DFT results

With Stillinger-Weber (force field), we obtain for Cd₄ZnSTeSe₃ in C2 (uniaxial strain ∥ [010]: +2.4%) an energy relative to the unstrained structure of 3.104 meV per atom and a σ (uniaxial, tension positive) of 1.539 GPa.
Calculations on CeNF in R3̄m (shear strain of +1.8% between the [11̄00] and [0001] directions) with PBEsol yield an energy relative to the unstrained structure of 0.965 meV per atom and a shear stress component of 1.233 GPa.
With PET-MAD-S 1.6 (machine-learned potential), we obtain for W4Mo3 in R-3m (+1.2% biaxial strain in the (0001) plane) an energy relative to the unstrained structure of 5.361 meV per atom and an avg. in-plane stress (+ = tension) of 4.495 GPa.
Calculations on Zn₄P₆N₁₂S in I4̄3m (uniaxially strained by -4.5% along [111], zero transverse strain) with r2SCAN yield an energy relative to the unstrained structure of 24.05 meV per atom and a σ (uniaxial, tension positive) of -14.26 GPa.
Calculations on Fe₃CoPt₂Ni₂ in Pmmm (uniaxial strain ∥ [100]: +1.5%) with EAM (force field) yield an energy relative to the unstrained structure of 0.567 meV per atom and a σ (uniaxial, tension positive) of 0.986 GPa.
With PBEsol, we obtain for InAl3Sb3As in P3m1 (+2% biaxial strain in the (11-20) plane) an energy relative to the unstrained structure of 7.161 meV per atom and an avg. in-plane stress (+ = tension) of 1.990 GPa.
With MEAM (force field), we obtain for CoNi₅ in C2/m ((001) in-plane biaxial strain of -2%) an energy relative to the unstrained structure of 12.19 meV per atom and an avg. in-plane stress (+ = tension) of -9.428 GPa.
Calculations on Mg₂ZnCoF₈ in P1̄ (shear strain of +2.25% between the [100] and [001] directions) with PET-OMat-S (machine-learned potential) yield an energy relative to the unstrained structure of 1.280 meV per atom and a shear stress component of 1.546 GPa.
With PET-OMat-S (machine-learned potential), we obtain for dimanganese nitride in Pnnm ((001) in-plane biaxial strain of -1%) an energy relative to the unstrained structure of 1.997 meV per atom and an avg. in-plane stress (+ = tension) of -3.288 GPa.
Calculations on Ba₄SnGe₃O₁₂ in P1 ((001) in-plane biaxial strain of +2%) with PET-OMAD-S (machine-learned potential) yield an energy relative to the unstrained structure of 4.145 meV per atom and an avg. in-plane stress (+ = tension) of 1.889 GPa.
Calculations on In₄AlP₂Sb₃ in C2 (shear strain of +3.6% between the [001] and [010] directions) with PBEsol yield an energy relative to the unstrained structure of 4.105 meV per atom and a shear stress component of 1.254 GPa.
With r2SCAN, we obtain for KBe₂BO₃F₂ in R3̄c (shear strain of +2.25% between the [112̄0] and [0001] directions) an energy relative to the unstrained structure of 0.419 meV per atom and a shear stress component of 0.513 GPa.
Calculations on Ti3Mo4 in I4/mmm (+1.6% biaxial strain in the (001) plane, other dimensions held) with PET-MAD-S 1.6 (machine-learned potential) yield an energy relative to the unstrained structure of 9.202 meV per atom and an avg. in-plane stress (+ = tension) of 5.577 GPa.
Calculations on Ge₆SSe₃Te₂ in P3m1 ((0001) in-plane biaxial strain of +2%) with PBEsol yield an energy relative to the unstrained structure of 5.749 meV per atom and an avg. in-plane stress (+ = tension) of 2.101 GPa.
Calculations on C8H6S2 in P21/c (+1.5% uniaxial strain along [001], other dimensions held) with r2SCAN+D3(BJ) yield an energy relative to the unstrained structure of 0.105 meV per atom and a σ (uniaxial, tension positive) of 0.171 GPa.
With SevenNet-0 (machine-learned potential), we obtain for CuIn₂Bi in R3m ((0001) in-plane biaxial strain of -1.2%) an energy relative to the unstrained structure of 0.606 meV per atom and an avg. in-plane stress (+ = tension) of -0.314 GPa.